Computed values

r²SCAN+rVV10 predicts that bis(diethylamino)silane adsorbed on a full inhibitor layer of butanethiol (bound by BuSH → C4H9S* + ½ H2; 5.9 per nm²), less one molecule per cell, on pristine Mo(110) (surface cell area 1.54 nm²) has a nearest-neighbour distance from the molecule's Si to inhibitor H of 2.88 Å, a height of the precursor Si atom above the topmost heavy atom of the undisturbed layer of 2.3 Å and a total Bader charge of the adsorbed molecule of 0.02 e.